formula, symmetry, functional, remark, ΔE_f [eV/atom]
MnCr6Al5, Cmmm, SCAN+rVV10, doubtful: it includes the strain energy of another functional's geometry, -0.10